Calculated properties

Q: What does r2SCAN+rVV10 give for MgHg2MnTe4 (I-42m)?
A: The hole effective mass in the heaviest direction is 1.85 m_0, the VB1–VB2 splitting at the VBM is 0.00 eV, the smallest vertical gap to the next band up among states near the conduction band edge is 0.49 eV and the smallest energy separation to the next band among states near the valence band maximum is 0.00 eV.

Q: What does DFT (r2SCAN) give for SrCdSi2O6 (C2/c)?
A: The hole effective mass in the heaviest direction is 7.03 m_0, the VB1–VB2 splitting at the VBM is 0.30 eV, the smallest vertical gap to the next band up among states near the conduction band edge is 2.59 eV, the smallest energy separation to the next band among states near the valence band maximum is 0.08 eV, the energy separation between the CBM and the opposite-spin conduction band edge is 0.00 eV and the energy separation between the VBM and the opposite-spin valence band edge is 0.00 eV.

Task: estimate the a calculation of effective masses (r2SCAN on HSE06+D3's structure, without spin-orbit coupling) result for beta-zirconium nitride chloride.
Answer: hole effective mass in the heaviest direction 1.06 m_0, hole density-of-states effective mass 0.95 m_0, VB1–VB2 splitting at the VBM 1.67 eV and smallest energy separation to the next band among states near the valence band maximum 1.50 eV

Q: What does DFT (r2SCAN) give for Mo2TeSe3 (P3m1)?
A: The hole effective mass in the heaviest direction is 8.16 m_0, the VB1–VB2 splitting at the VBM is 0.82 eV, the smallest vertical gap to the next band up among states near the conduction band edge is 0.44 eV, the smallest energy separation to the next band among states near the valence band maximum is 0.38 eV and the r2SCAN hole effective mass averaged in the layer plane is 0.98 m_0.

Task: estimate the r2SCAN+rVV10 result for In2ICl (R-3m).
Answer: hole effective mass in the heaviest direction 0.36 m_0, VB1–VB2 splitting at the VBM 2.26 eV, smallest vertical gap to the next band up among states near the conduction band edge 0.90 eV, smallest energy separation to the next band among states near the valence band maximum 2.16 eV and average effective mass of the heavier carrier 0.33 m_0

Task: estimate the r2SCAN+rVV10 result for YCuTe2 (P3m1).
Answer: hole effective mass in the heaviest direction 0.60 m_0, VB1–VB2 splitting at the VBM 0.02 eV, smallest vertical gap to the next band up among states near the conduction band edge 1.68 eV, smallest energy separation to the next band among states near the valence band maximum 0.00 eV and n-type N_v*K* 4.8

Q: What does r2SCAN+rVV10 give for vanadium(III) oxybromide (Pmmn)?
A: The hole effective mass in the heaviest direction is 33.38 m_0, the VB1–VB2 splitting at the VBM is 0.24 eV, the smallest vertical gap to the next band up among states near the conduction band edge is 0.03 eV and the smallest energy separation to the next band among states near the valence band maximum is 0.00 eV.

Task: estimate the DFT (r2SCAN) result for Li2SnGeS4 (I-42m).
Answer: hole effective mass in the heaviest direction 0.72 m_0, VB1–VB2 splitting at the VBM 0.50 eV, smallest vertical gap to the next band up among states near the conduction band edge 0.38 eV, smallest energy separation to the next band among states near the valence band maximum 0.29 eV and heaviest directional mass among electrons and holes 0.91 m_0

Q: What does DFT (r2SCAN) give for BaBiBS4 (C2/m)?
A: The hole effective mass in the heaviest direction is 8.16 m_0, the VB1–VB2 splitting at the VBM is 0.39 eV, the min[E_CB2(k) − E_CB1(k)] for k near the CBM is 0.07 eV and the smallest energy separation to the next band among states near the valence band maximum is 0.19 eV.

Q: What does DFT (r2SCAN) give for barium iron tantalate (Fm-3m)?
A: The hole effective mass in the heaviest direction is 1.07 m_0, the VB1–VB2 splitting at the VBM is 0.00 eV, the smallest vertical gap to the next band up among states near the conduction band edge is 0.00 eV and the smallest energy separation to the next band among states near the valence band maximum is 0.00 eV.

Q: What does r2SCAN+rVV10 give for KAgSe (P4/nmm) (remark: or more)?
A: The hole effective mass in the heaviest direction is 50 m_0.

Q: What does r2SCAN+rVV10 give for Mg2AsI (P-3m1)?
A: The hole effective mass in the heaviest direction is 1.592 m_0, the VB1–VB2 splitting at the VBM is 0.00 eV and the limited density-of-states mass m_de for electrons is 0.96 m_0.